1. monoclinic zirconium(IV) oxide, fluorine replacing oxygen paired with strontium replacing zirconium (F(O)–Sr(Zr)), charge 0, spin 1/2, on the O site with 3 Zr at a mean 2.09 Å, about C1 symmetry, nucleus: Zr with 7 O at 2.03 to 2.44 Å, 2.05 Å from the atom with the most spin: DFT-HSE06 (remark: this charge is never the stable one; the isotropic part is numerically unsure by about 3 MHz; the isotropic part lacks core polarization) isotropic component of the ⁹¹Zr hyperfine tensor 16.5 MHz